First-principles data

Formula  Space group  Functional  Remark  Formation energy [eV per atom]
orthorhombic LiMgN  -  PET-OMAD-S (machine-learned potential)  -  -0.72
ScY2AlO6  R3  DFT-PBEsol  -  -3.38
PdSe2  No. 205  PET-MAD-S 1.6 (machine-learned potential)  -  -0.29
Li2PdH4  I4/mmm  DFT (LDA)  doubtful: it includes the strain energy of another functional's geometry  -0.43